zinc-blende GaP [F-43m], Nb on Ga's site, charge +1, spin 1/2, about D2d symmetry, nucleus: Nb with 4 P at 2.42 Å, part of the defect and with the most spin by PBEsol on HSE06 geometries (remark: transition-metal guests' couplings missed their lab check; much of the isotropic part may be the PAW potential's error; the PAW potential put a test molecule's isotropic part far off; the orbital term is left out, and may be large) => isotropic part of the ⁹³Nb hyperfine tensor -20.7 MHz
monoclinic HfO2 [P21/c], complex formed by a C substitutional on O and a Nb substitutional on Hf, charge 0, spin 1/2, on the O site with 4 Hf at a mean 2.20 Å, about C1 symmetry, nucleus: Nb with 6 O at 1.95 to 2.30 Å and 1 C at 2.00 Å, part of the defect, 2.0 Å from the atom with the most spin by r2SCAN on HSE06 geometries (remark: transition-metal guests' couplings missed their lab check; this charge is never the stable one; in a test radical the isotropic part was over 25% off the all-electron value) => isotropic part of the ⁹³Nb hyperfine tensor -47.1 MHz, anisotropic hyperfine constant b of ⁹³Nb (A∥ = a + 2b) 5.15 MHz